Computed values

## NbGe3 (P2221)
r2SCAN meta-GGA results
density: 7.18 g/cc
decomposition energy ΔE$_{d}$ (compound minus competing phases): 103 meV atom⁻¹
atomisation energy per atom: 4.66 eV/atom
density of states at the Fermi level: 0.35 per eV per atom

## pyrite FeS$_{2}$ (Pa$\bar{3}$, cubic)
r2SCAN meta-GGA results
density: 5.05 g/cc
decomposition energy ΔE$_{d}$ (compound minus competing phases): 11 meV atom⁻¹
atomisation energy per atom: 4.03 eV/atom
experimental value: density 5.0116 g/cm³ (pyrite, 300 K), cohesive energy 3.92 eV per atom (pyrite)

## TiGe5 (P21/m)
r2SCAN meta-GGA results
density: 5.60 g/cc
decomposition energy ΔE$_{d}$ (compound minus competing phases): 74 meV atom⁻¹
atomisation energy per atom: 4.16 eV/atom
density of states at the Fermi level: 0.18 per eV per atom

## Sr3WTe5 (P-1)
r2SCAN+rVV10 results
density: 5.97 g/cc
decomposition energy ΔE$_{d}$ (compound minus competing phases): 57 meV atom⁻¹
atomisation energy per atom: 4.31 eV/atom
density of states at the Fermi level: 0.08 per eV per atom

## AcNiO$_{3}$ (Pm$\bar{3}$m, cubic), spin-paired calculation
r2SCAN meta-GGA results
density: 9.49 g/cc
atomisation energy per atom: 5.79 eV/atom
density of states at the Fermi level: 0.236 per eV per atom

## LaAgSb$_{2}$O$_{5}$ (P$\bar{1}$, triclinic)
r2SCAN+rVV10 results
density: 6.62 g/cc
decomposition energy ΔE$_{d}$ (compound minus competing phases): 121 meV atom⁻¹
atomisation energy per atom: 4.95 eV/atom
density of states at the Fermi level: 0.07 per eV per atom

## Ni2FeGaMo2O8 (Pmma)
r2SCAN+U results
density: 6.05 g/cc
decomposition energy ΔE$_{d}$ (compound minus competing phases): 17 meV atom⁻¹

## LaWO$_{5}$ (P$\bar{1}$, triclinic)
r2SCAN+rVV10 results
density: 7.31 g/cc
decomposition energy ΔE$_{d}$ (compound minus competing phases): 105 meV atom⁻¹
atomisation energy per atom: 6.60 eV/atom

## NiSi$_{2}$S$_{5}$ (Pnma, orthorhombic), spin-paired calculation
r2SCAN+rVV10 results
density: 2.78 g/cc
atomisation energy per atom: 4.37 eV/atom

## NiSn2Te3 (P3)
r2SCAN+rVV10 results
density: 6.78 g/cc
decomposition energy ΔE$_{d}$ (compound minus competing phases): 76 meV atom⁻¹
atomisation energy per atom: 3.43 eV/atom
density of states at the Fermi level: 0.28 per eV per atom

## BiScIrO$_{6}$ (P321, trigonal)
r2SCAN+rVV10 results
density: 7.85 g/cc
decomposition energy ΔE$_{d}$ (compound minus competing phases): 18 meV atom⁻¹
atomisation energy per atom: 5.30 eV/atom

## ScAu$_{2}$Al (P6$_{3}$/mmc, hexagonal)
r2SCAN meta-GGA results
density: 10.58 g/cc
atomisation energy per atom: 4.37 eV/atom
density of states at the Fermi level: 0.496 per eV per atom

## SrCo$_{2}$GeO$_{6}$ (C2/m, monoclinic)
r2SCAN+U results
density: 5.11 g/cc
decomposition energy ΔE$_{d}$ (compound minus competing phases): -10 meV atom⁻¹

## Zn$_{2}$GaSbN$_{4}$ (Pc, monoclinic)
r2SCAN+rVV10 results
density: 6.36 g/cc
decomposition energy ΔE$_{d}$ (compound minus competing phases): -1 meV atom⁻¹
atomisation energy per atom: 3.77 eV/atom

## NiSbAs (Pbca, orthorhombic)
r2SCAN meta-GGA results
density: 7.69 g/cc
decomposition energy ΔE$_{d}$ (compound minus competing phases): 10 meV atom⁻¹
atomisation energy per atom: 3.58 eV/atom
density of states at the Fermi level: 0.21 per eV per atom

## MoB (I41/amd)
r2SCAN meta-GGA results
density: 8.61 g/cc
decomposition energy ΔE$_{d}$ (compound minus competing phases): -107 meV atom⁻¹
atomisation energy per atom: 6.44 eV/atom
density of states at the Fermi level: 0.31 per eV per atom
experimental value: density 8.65 g/cm³ (α)

## MnGa$_{3}$O$_{6}$ (P$\bar{1}$, triclinic)
r2SCAN+U results
density: 5.56 g/cc
decomposition energy ΔE$_{d}$ (compound minus competing phases): 19 meV atom⁻¹

## CrRuO5 (Immm)
r2SCAN+rVV10 results
density: 5.07 g/cc
decomposition energy ΔE$_{d}$ (compound minus competing phases): 169 meV atom⁻¹
atomisation energy per atom: 4.86 eV/atom
density of states at the Fermi level: 0.13 per eV per atom

## CoWO7Se (Pmn2_1)
r2SCAN+U+rVV10 results
density: 5.68 g/cc
decomposition energy ΔE$_{d}$ (compound minus competing phases): 29 meV atom⁻¹

## L10 FePd (P4/mmm)
OFR2 results
density: 10.09 g/cc
density of states at the Fermi level: 0.61 per eV per atom

## CuWF$_{8}$ (Pnma, orthorhombic)
r2SCAN+rVV10 results
density: 5.06 g/cc
decomposition energy ΔE$_{d}$ (compound minus competing phases): 60 meV atom⁻¹
atomisation energy per atom: 4.49 eV/atom

## Pt$_{2}$TiSiS$_{6}$ (C2/m, monoclinic)
r2SCAN+rVV10 results
density: 5.33 g/cc
decomposition energy ΔE$_{d}$ (compound minus competing phases): 42 meV atom⁻¹
atomisation energy per atom: 4.89 eV/atom

## Sr$_{5}$Bi$_{6}$NiO$_{12}$Br$_{6}$ (Amm2, orthorhombic)
r2SCAN+rVV10 results
density: 6.52 g/cc
decomposition energy ΔE$_{d}$ (compound minus competing phases): 43 meV atom⁻¹
atomisation energy per atom: 4.42 eV/atom

## Nb$_{3}$Rh$_{2}$As$_{2}$ (Pbam, orthorhombic)
r2SCAN+rVV10 results
density: 9.39 g/cc
decomposition energy ΔE$_{d}$ (compound minus competing phases): 198 meV atom⁻¹
atomisation energy per atom: 5.95 eV/atom
density of states at the Fermi level: 0.58 per eV per atom

## ScNb$_{3}$O$_{6}$ (P$\bar{6}$2m, hexagonal)
r2SCAN meta-GGA results
density: 5.81 g/cc
decomposition energy ΔE$_{d}$ (compound minus competing phases): 17 meV atom⁻¹
atomisation energy per atom: 6.97 eV/atom

## NaFe$_{3}$Zr$_{2}$O$_{9}$ (P$\bar{3}$c1, trigonal)
r2SCAN meta-GGA results
density: 4.98 g/cc
decomposition energy ΔE$_{d}$ (compound minus competing phases): 26 meV atom⁻¹
atomisation energy per atom: 5.98 eV/atom

## TiTaC (P2$_{1}$/m, monoclinic)
r2SCAN meta-GGA results
density: 9.90 g/cc
atomisation energy per atom: 7.45 eV/atom
density of states at the Fermi level: 0.719 per eV per atom

## Hg3Bi2P4 (P-1)
r2SCAN+rVV10 results
density: 8.34 g/cc
decomposition energy ΔE$_{d}$ (compound minus competing phases): 25 meV atom⁻¹
atomisation energy per atom: 2.37 eV/atom
density of states at the Fermi level: 0.13 per eV per atom

## SbAs (Pnma)
r2SCAN+rVV10 results
density: 5.99 g/cc
decomposition energy ΔE$_{d}$ (compound minus competing phases): 15 meV atom⁻¹
atomisation energy per atom: 2.92 eV/atom
density of states at the Fermi level: 0.02 per eV per atom
experimental value: SbAs (allemontite, R-3m): density 6 g/cm³

## GaSnNO4 (Pmn21)
r2SCAN+rVV10 results
density: 5.10 g/cc
decomposition energy ΔE$_{d}$ (compound minus competing phases): 47 meV atom⁻¹

## La$_{2}$SnO$_{5}$ (P2$_{1}$/c, monoclinic)
r2SCAN+rVV10 results
density: 7.17 g/cc
decomposition energy ΔE$_{d}$ (compound minus competing phases): 35 meV atom⁻¹
atomisation energy per atom: 6.39 eV/atom

## GaNbSbO5 (P21/c)
r2SCAN+rVV10 results
density: 5.88 g/cc
decomposition energy ΔE$_{d}$ (compound minus competing phases): 67 meV atom⁻¹
atomisation energy per atom: 5.57 eV/atom
density of states at the Fermi level: 0.00 per eV per atom